Simulation summary

RPBE-D3//r2SCAN+rVV10 gives SiMe2(NMe2)2 adsorbed on bare rutile SnO2(110) (coverage 0.78 per nm², reacted: split into SiC4H12N (on O) and C2H6N (on Sn), 1 Si-N bond opened) (remark: not checked against measurements; depends on the slab's thickness; other products may be lower) an energy change on reactive adsorption of the gas-phase molecule (negative if exothermic) of -2.14 eV.